hexagonal lanthanum oxide (space group No. 164), complex of a germanium atom occupying a lanthanum lattice site and a germanium atom occupying a lanthanum lattice site ($\mathrm{Ge_{La}}$–$\mathrm{Ge_{La}}$), +1 charge state, S = 1/2, symmetry close to C1 | PBEsol on HSE06 geometries (remark: this charge is never the stable one) | total spin-up minus spin-down population of the Ge atoms 0.44 electrons | total spin-up minus spin-down population of the La atoms 0.05 electrons | total spin-up minus spin-down population of the O atoms 0.51 electrons
zinc-blende SiGe, complex of a phosphorus atom occupying a germanium lattice site and a phosphorus atom occupying a silicon lattice site ($\mathrm{P_{Ge}}$–$\mathrm{P_{Si}}$), ordered alloy, q = +1, S = 1/2, approximately C_3v symmetry | PBEsol on HSE06 geometries | total spin-up minus spin-down population of the Ge atoms 0.24 electrons | total spin-up minus spin-down population of the P atoms 0.49 electrons | total spin-up minus spin-down population of the Si atoms 0.27 electrons
monoclinic zirconia, complex of a germanium atom occupying a zirconium lattice site and a scandium atom occupying a zirconium lattice site ($\mathrm{Ge_{Zr}}$–$\mathrm{Sc_{Zr}}$), 0 charge state, S = 1/2, symmetry close to C1 | r2SCAN on HSE06 geometries (remark: a lower, rearranged state exists) | total spin-up minus spin-down population of the Ge atoms -0.01 electrons | total spin-up minus spin-down population of the O atoms 1.03 electrons | total spin-up minus spin-down population of the Sc atoms 0.00 electrons | total spin-up minus spin-down population of the Zr atoms -0.02 electrons
α-quartz GeO2 (space group P3121), Mg on Ge's site, charge +2, spin 2, about C1 symmetry | r2SCAN on HSE06 geometries (remark: a lower, rearranged state exists; the ground state is unsure) | total spin-up minus spin-down population of the Ge atoms -0.05 electrons | total spin-up minus spin-down population of the Mg atoms -0.01 electrons | total spin-up minus spin-down population of the O atoms 4.06 electrons
germanium (Ge), complex of a vacancy and hydrogen in an interstitial position ($\mathrm{Vac_{Ge}}$–$\mathrm{H_{i}}$), lattice parameters fixed at measured values, defect charge -2, total spin 1/2, approximate point group Cs | DD-PBE0 on HSE06 geometries (remark: probably depends on the cell's size; sensitive to the k-mesh) | total spin-up minus spin-down population of the Ge atoms 0.98 electrons | total spin-up minus spin-down population of the H atoms 0.02 electrons
alpha-quartz silica (space group No. 154), complex of a germanium atom occupying a silicon lattice site and a zirconium atom occupying a silicon lattice site ($\mathrm{Ge_{Si}}$–$\mathrm{Zr_{Si}}$), -1 charge state, S = 1/2, symmetry close to C1 | DD-PBE0 on HSE06 geometries (remark: a lower, rearranged state exists) | total spin-up minus spin-down population of the Ge atoms 0.55 electrons | total spin-up minus spin-down population of the O atoms 0.43 electrons | total spin-up minus spin-down population of the Si atoms 0.02 electrons | total spin-up minus spin-down population of the Zr atoms 0.00 electrons